Calculated properties

Pt₃Si₂Sr in P6₃/mmc, no. 194 / PBEsol / DOS near E_F (about ±0.4 eV) 0.378 states/eV per atom
Ir₉NiRu₂ in P4/mmm, no. 123, neutral Ni antisite on the Ru site, periodic cell with 48 atoms / PBEsol / DOS near E_F (about ±0.4 eV) 1.029 states/eV per atom